Calculated properties

1. gaseous Sn(NMe2)3: PBE0-D3(BJ) μ 0.36 D, E(HOMO) -5.20 eV, theoretical H-L gap 2.30 eV, E_ZPE 639.6 kJ mol⁻¹, S° at T = 298 K 522 J/(mol K), harmonic frequency of the strongest IR band 2956 1/cm
2. Pca2_1 HfO₂ (101) slab in vacuum (8 cation layers), polar axis c, with 1 × (O replaced by 2 F) on each face per 36 Å² cell: r²SCAN+rVV10 (remark: not checked against measurements; includes the effect of the field from its faces' net charge; it may have no barrier to the lower form; only metastable) excess stress per surface in the direction of the 5.01 Å cell edge (positive values tensile) -2.77 N/m, half the slab's total excess 2D stress perpendicular to the 5.01 Å lattice vector (tensile positive) 1.74 N/m, magnitude of the excess shear stress per face along the 5.01 Å cell edge 0.64 N/m